Calculated properties

O vacancy with added N near the amorphous HfO$_2$/amorphous In$_2$O$_3$ interface, in the amorphous In$_2$O$_3$, 1.3 Å away from interface 1
functional: HSE
remark: one site in one model; one charge is only metastable; the glass itself may hold the carrier; includes a wider rearrangement of the stack; this method missed its lab check
transition level above valence band of amorphous In2O3 (+2/+1): 2.08 eV
transition level above valence band of amorphous In2O3 (+1/0): 2.74 eV